First-principles data

| Formula | Space group | Method | Least direct gap by G0W0 from r2SCAN [eV] | Excess of the least direct gap over the band gap by G0W0 from r2SCAN [eV] |
|---|---|---|---|---|
| Bi2Pt2O7 | Fd-3m | G₀W₀@r2SCAN | 2.16 | 0.19 |
| Ag2CdSiTe4 | I-42m | G₀W₀@r2SCAN | 1.19 | 0.00 |
| Cs2Ca3I8 | C2/m, #12 | G₀W₀@r2SCAN | 6.60 | 0.00 |
| In2SnTe | I-42d, #122 | G₀W₀@r2SCAN | 0.23 | 0.00 |